transition-state theory on r2SCAN+rVV10 gives the reaction O-[C4H12NSi]* + Mo(NMe2)4 → O-Mo(NMe2)3* + [C4H12NSi]NMe2 (Mo(NMe2)4 = tetrakis(dimethylamido)molybdenum) at a full inhibitor layer of bis(dimethylamino)dimethylsilane (bound by SiMe2(NMe2)2 + H* → SiC4H12N* + C2H7N; 1.8 per nm²), less one molecule per cell, on amorphous Al2O3 surface with an OH density of 7.2 nm⁻² (1.11 nm² cell, gas at 10 Pa) (remark: not checked against measurements; from a constrained structure, not a true saddle; its electronic state is in doubt; one patch of a glass that a learned potential made; the slab has a lower form; the true top may be higher; with estimated vibrations) a log10 of net reaction events per site per second at 150 °C, disregarding competing reactions of -18.0, a log10 of net reaction events per site per second at 250 °C, disregarding competing reactions of -15.6 and a log10 of net reaction events per site per second at 350 °C, disregarding competing reactions of -14.0.
transition-state theory on rev-vdW-DF2//r2SCAN+rVV10 predicts that the reaction Mo(MeCp)(CO)2(NO) → Mo(MeCp)(CO)2* + NO* (Mo(MeCp)(CO)2(NO) = dicarbonyl(methylcyclopentadienyl)(nitrosyl)molybdenum) on bare Ru(0001) surface (1.01 nm² cell, gas at 10 Pa) (remark: this method missed its lab check on sticking probabilities; the product can fall back, so it assumes a further step that takes 1 s; with estimated vibrations) has a log10 of net reaction events per site per second at 150 °C, disregarding competing reactions of -3.3, a log10 of net reaction events per site per second at 250 °C, disregarding competing reactions of -2.3, a log10 of net reaction events per site per second at 350 °C, disregarding competing reactions of -1.7 and a log10 of net reaction events per site per second at 450 °C, disregarding competing reactions of -1.2.
transition-state theory on rev-vdW-DF2//r2SCAN+rVV10 gives the reaction HfCp(NMe2)3 → C11H22HfN3* + H* (by C-H scission; HfCp(NMe2)3 = (cyclopentadienyl)tris(dimethylamido)hafnium) at a full inhibitor layer of trimethoxy(phenyl)silane (bound by SiPh(OMe)3 → SiC9H13O3* + ½ H2; 1.3 per nm²) on bare W(110) surface (1.48 nm² cell, gas at 10 Pa) (remark: not checked against measurements; assumes that the H is carried off; other bonds change too; with estimated vibrations) a log10 of net reaction events per site per second at 150 °C, disregarding competing reactions of -4.4, a log10 of net reaction events per site per second at 250 °C, disregarding competing reactions of -4.9 and a log10 of net reaction events per site per second at 350 °C, disregarding competing reactions of -5.3.
transition-state theory on ωB97M-V//r2SCAN+rVV10 gives the reaction O-H* + MoO2Cl2 → O-MoO2Cl* + HCl at a full inhibitor layer of 1,3-diisopropylimidazol-2-ylidene (bound by IiPr + H* → C9H17N2*; 0.7 per nm²) on amorphous SiO2 surface with an OH density of 4.1 nm⁻² (1.45 nm² cell, gas at 10 Pa) (remark: not checked against measurements; from a constrained structure, not a true saddle; one patch of a glass that a learned potential made; the slab has a lower form; with estimated vibrations) a log10 of net reaction events per site per second at 250 °C, disregarding competing reactions of 2.9, a log10 of net reaction events per site per second at 400 °C, disregarding competing reactions of 3.8 and a log10 of net reaction events per site per second at 550 °C, disregarding competing reactions of 3.2.
transition-state theory on optB88-vdW//r2SCAN+rVV10 gives the reaction O-[C3H9Si]* + MoO2Cl2 → O-MoOCl2(O[C3H9Si])* at a full inhibitor layer of (dimethylamino)trimethylsilane (bound by SiMe3(NMe2) + H* → SiC3H9* + C2H7N; 2.5 per nm²) on amorphous HfO2 surface with an OH density of 6.7 nm⁻² (1.19 nm² cell, gas at 10 Pa) (remark: not checked against measurements; an unconfirmed saddle; one patch of a glass that a learned potential made; the product can fall back, so it assumes a further step that takes 1 s; with estimated vibrations) a log10 of net reaction events per site per second at 250 °C, disregarding competing reactions of -4.7, a log10 of net reaction events per site per second at 400 °C, disregarding competing reactions of -6.6 and a log10 of net reaction events per site per second at 550 °C, disregarding competing reactions of -7.9.
transition-state theory on optB88-vdW//r2SCAN+rVV10 predicts that the reaction Hhfac → C5HO2F6* + H* (Hhfac = hexafluoroacetylacetone (enol)) on amorphous Si3N4 with 4.3 NH2 and 4.3 NH per 100 Å² of surface (1.16 nm² cell, gas at 10 Pa) (remark: r2SCAN+rVV10 missed its lab check on sticking probabilities; its edge-sharing tetrahedra may be unusually reactive; no saddle was found; one patch of a glass that a learned potential made; the product can fall back, so it assumes a further step that takes 1 s; the slab has a lower form) has a log10 of net reaction events per site per second at 150 °C, disregarding competing reactions of 3.6, a log10 of net reaction events per site per second at 250 °C, disregarding competing reactions of 0.3, a log10 of net reaction events per site per second at 350 °C, disregarding competing reactions of -1.9 and a log10 of net reaction events per site per second at 450 °C, disregarding competing reactions of -3.5.
transition-state theory on r2SCAN+rVV10 gives the reaction [C4H9S]* + SiH2I2 → I* + [C4H9S]SiH2I* at a full inhibitor layer of butanethiol (bound by BuSH → C4H9S* + ½ H2; 6.1 per nm²) on bare Cu(111) surface (1.48 nm² cell, gas at 10 Pa) (remark: not checked against measurements; a higher saddle may lie on the way; a product has no bond to the surface, and might desorb; an inhibitor lifts off the surface, over an unknown barrier; from a constrained structure, not a true saddle; includes a rearrangement of the surface; the product can fall back, so it assumes a further step that takes 1 s; the top may be a constrained point on the way into the layer; with estimated vibrations) a log10 of net reaction events per site per second at 250 °C, disregarding competing reactions of -23.7, a log10 of net reaction events per site per second at 400 °C, disregarding competing reactions of -18.2 and a log10 of net reaction events per site per second at 550 °C, disregarding competing reactions of -15.3.
transition-state theory on r2SCAN+rVV10 predicts that the reaction O-H* + Mo(NtBu)2(NMe2)2 → O-Mo(NtBu)(NHtBu)(NMe2)2* (Mo(NtBu)2(NMe2)2 = bis(tert-butylimido)bis(dimethylamido)molybdenum) on amorphous WO3 with 4.1 OH per nm² (a model of tungsten's native oxide) (1.46 nm² cell, gas at 10 Pa) (remark: this method missed its lab check on sticking probabilities; no saddle was found; one patch of a glass that a learned potential made; the product can fall back, so it assumes a further step that takes 1 s; with estimated vibrations) has a log10 of net reaction events per site per second at 150 °C, disregarding competing reactions of 4.0, a log10 of net reaction events per site per second at 250 °C, disregarding competing reactions of 0.2, a log10 of net reaction events per site per second at 350 °C, disregarding competing reactions of -2.7 and a log10 of net reaction events per site per second at 450 °C, disregarding competing reactions of -4.7.
transition-state theory on optB88-vdW//r2SCAN+rVV10 predicts that the reaction SiCl4 → SiCl3* + Cl* on unpassivated, adsorbate-free p(2x2) Si(100) with asymmetric surface dimers (1.18 nm² cell, gas at 10 Pa) (remark: r2SCAN+rVV10 missed its lab check on sticking probabilities; a by-product's leaving isn't counted; a lower path may exist; the path was followed in a higher electronic state; with estimated vibrations) has a log10 of net reaction events per site per second at 150 °C, disregarding competing reactions of 2.3, a log10 of net reaction events per site per second at 250 °C, disregarding competing reactions of 2.0, a log10 of net reaction events per site per second at 350 °C, disregarding competing reactions of 1.9 and a log10 of net reaction events per site per second at 450 °C, disregarding competing reactions of 1.8.
transition-state theory on r2SCAN+rVV10 gives the reaction MoCl5 → MoCl4* + Cl* at a full inhibitor layer of diethyl disulfide (bound by Et2S2 → 2 C2H5S*; 2.6 per nm²), less one molecule per cell, on bare Mo(110) (1.54 nm² cell, gas at 10 Pa) (remark: not checked against measurements; an unconfirmed saddle; the inhibitors move aside, over an unknown barrier; the product can fall back, so it assumes a further step that takes 1 s; with estimated vibrations) a log10 of net reaction events per site per second at 250 °C, disregarding competing reactions of 1.4, a log10 of net reaction events per site per second at 400 °C, disregarding competing reactions of 1.1 and a log10 of net reaction events per site per second at 550 °C, disregarding competing reactions of 0.9.